Calculated properties

AlCo₂Ir (010) (Immm, No. 71), 6.1 Å film
functional: PBEsol
magnetization M: 0.81 μB per atom

CuAg₂Co (110) (P4mm, No. 99), 3.8 Å film
functional: PBEsol
magnetization M: 0.44 μB per atom

CdMnS2 (Pmn21), (100) surface, 8.2 Å film
functional: PBE
magnetization M: 1.25 μB per atom

Rh₄MnMgO₈ (F4̄3m, No. 216)
functional: RPBE
magnetization M: 0.36 μB per atom